{"formula": "CaPd2Sn", "sg": "P63/mmc, no. 194", "case": "Pb-for-Sn substitution (PbSn), 1-in-8 replacement", "xc": "r2SCAN+SOC", "density of states within about 0.4 eV of the Fermi energy [states/eV per atom]": 0.481}
{"formula": "(111)-oriented fcc cobalt metal surface", "case": "slab thickness = 18.0 Å", "xc": "PBEsol+DMFT", "largest paramagnetic-state d-shell local moment at long times [Bohr magnetons]": 0.910, "maximum equal-time d-shell moment [Bohr magnetons]": 1.663, "effective mass enhancement": 2.172}
{"formula": "Mn3Fe2Ge3", "sg": "P63/mcm, no. 193", "case": "Mo-for-Fe substitution (MoFe), 1-in-8 replacement", "xc": "DFT-PBEsol", "density of states within about 0.4 eV of the Fermi energy [states/eV per atom]": 0.767, "degree of spin polarisation around EF [%]": -41.24, "total spin moment per cell [Bohr magnetons]": 46.98, "highest spin magnetic moment among all atomic sites [Bohr magnetons]": 2.984}
{"formula": "(0001)-oriented VSn2 surface", "sg": "P6222, no. 180", "case": "slab thickness = 7.3 Å", "xc": "HSE12", "calculated VBM–CBM gap [eV]": 0.00}
{"formula": "Ti6Ni7Al16", "sg": "Fm-3m, no. 225", "case": "neutral Ni-on-Al antisite defect (NiAl) (12-fold site), 29-atom host supercell, chemical potentials taken from the elemental phases", "xc": "hybrid DFT (HSE06)", "remark": "doubtful: it includes the strain energy of another functional's geometry", "defect formation energy [eV]": 0.49}
{"formula": "Cd5S3Se2", "sg": "C2", "case": "neutral S interstitial, 30-atom cell", "xc": "hybrid DFT (HSE06)", "calculated max. energy gap near EF [eV]": 1.537, "calculated energy separation between the highest filled and lowest empty states [eV]": 1.537}
{"formula": "FeAuSb4", "sg": "P21/c, no. 14", "xc": "DFT (r2SCAN)", "Debye temperature ΘD from the average sound velocity [K]": 247.3}
{"formula": "(100)-oriented La2Cr2CSi2 surface", "sg": "I4/mmm, no. 139", "case": "slab thickness = 6.0 Å", "xc": "DFT-PBEsol", "specific surface energy [J/m2]": 1.54}
{"formula": "(110)-oriented AuCu4 surface", "sg": "I4/m, no. 87", "case": "slab thickness = 12.4 Å", "xc": "DFT (r2SCAN)", "density of states within about 0.2 eV of the Fermi energy [states/eV per atom]": 0.332}
{"formula": "Ca2GeS4", "sg": "Fddd", "case": "(001) surface, 3.8 Å film", "xc": "DFT (r2SCAN)", "specific surface energy [J/m2]": 0.46}
{"formula": "Al5In3", "sg": "Amm2, no. 38", "xc": "hybrid DFT (HSE06)", "remark": "doubtful: it includes the strain energy of another functional's geometry", "E_form [eV per atom]": 0.19}
{"formula": "La3Bi2Se", "case": "(10-10) slab, thickness: approx. 12 Å, indexing: ordered cell", "xc": "DFT (r2SCAN)", "density of states within about 0.2 eV of the Fermi energy [states/eV per atom]": 0.667}
{"formula": "VPd5", "sg": "Cmmm", "case": "(100) surface, 5.8 Å film", "xc": "DFT-PBEsol", "magnetic moment per atom [Bohr magnetons per atom]": 0.17}
{"formula": "Fe4Ni3", "sg": "R3m, no. 160", "xc": "PET-OMat-S (machine-learned potential)", "softest optical mode frequency at q = 0 (negative if unstable) [1/cm]": 41.98}
{"formula": "MgPd7As2Te2", "sg": "I4/mmm", "case": "Si substituting for As, 1 in 4", "xc": "hybrid DFT (HSE06)", "density of states within about 0.4 eV of the Fermi energy [states/eV per atom]": 0.330}
{"formula": "Ta3NbGa2", "sg": "Amm2", "xc": "PET-OMAD-S (machine-learned potential)", "VRH shear modulus G [GPa]": 61.31, "E_VRH [GPa]": 164.2, "ω_max(Γ) of the simulation cell [1/cm]": 219.1, "excess enthalpy over a mechanical mixture of I4/mmm Nb2Ga and I4/mmm Ta2Ga [meV per atom]": -3.256, "Poisson's ratio from the Hill-averaged bulk and shear moduli": 0.339, "polycrystalline longitudinal sound velocity [km s⁻¹]": 4.448}